## CaCN₂ (I4/mcm)
r2SCAN results
ρ: 2.75 g/cm³
ΔE vs. competing phases: 96 meV atom⁻¹
cohesive energy: 5.75 eV atom⁻¹
experimental value: CaCN2 (hexagonal, R-3m): density = 2.29 g/cm³ (298 K)